Calculated properties

Sn4Se3Te [P4mm] | r2SCAN meta-GGA (remark: doubtful: it includes the strain energy of another functional's geometry) | formation energy: -0.3 eV per atom
PbSiO4 [Cmmm] | SevenNet-0+D3(BJ) (machine-learned potential) | formation energy: -1.6 eV per atom
RuNi2Ge [Fm-3m] | GGA-PBE | formation energy: 0.1 eV per atom
CoAgAl2 [P4mm] | MACE-MPA-0 (machine-learned potential) | formation energy: -0.1 eV per atom
Ni4GeSi3 [R3] | GGA-PBE | formation energy: -0.3 eV per atom
ZrSiO4 [P-4m2] | GGA-PBE (remark: doubtful: it includes the strain energy of another functional's geometry) | formation energy: -2.5 eV per atom; vs expt.: ZrSiO4 (phase not stated): formation enthalpy = -2034.7 kJ/mol (298 K)
CuScW2O8 [C2/c] | GGA-PBE (remark: doubtful: it includes the strain energy of another functional's geometry) | formation energy: -2.2 eV per atom
Hf5CN4 [I4/m] | PET-OMat-S (machine-learned potential) | formation energy: -1.7 eV per atom
PtAgCuNi [Pmmm] | GGA-PBEsol | formation energy: 0.0 eV per atom
Al6TeO12 [R-3] | GGA-PBEsol | formation energy: -2.6 eV per atom
In2AlGaSe6 [R3] | GGA-PBEsol | formation energy: -0.5 eV per atom
iron(II) telluride (FeTe) [Cmcm] | WC (remark: doubtful: it includes the strain energy of another functional's geometry) | formation energy: 0.0 eV per atom